Simulation summary

- Mo₆SnS₈ Chevrel phase: PBEsol theoretical density 5.88 g/cm³, DOS at the Fermi level 0.54 per eV per atom
- WBaO₄ (space group I4₁/amd, No. 141): PBE theoretical density 5.39 g/cm³, energy relative to the most stable decomposition products 13 meV/atom, cohesive energy (E_coh) 6.47 eV/atom; vs expt.: WBaO4 (tetragonal, I41/a): density = 6.4 g/cm³
- NaCrCl3 (space group C2/c): r²SCAN+U average volume per atom 22.7 Å³/atom
- Ca3MgSi2O8 (space group C2/c): r²SCAN high-frequency dielectric constant ε∞ (r2SCAN) 3.04
- RhEuH₃ (space group Pm3̄m, No. 221): PBEsol, Reuss's bound at 300 K PBEsol Reuss bulk modulus KR at 300 K 106 GPa
- Zn₃PI₂Br (space group Pm, No. 6): HSEsol enthalpy of formation -0.62 eV/atom
- CuMg2GaS4 (space group Pmn21): r²SCAN+rVV10 average volume per atom 20.4 Å³/atom
- FeOCl-type HfNBr: PBE enthalpy of formation -1.66 eV/atom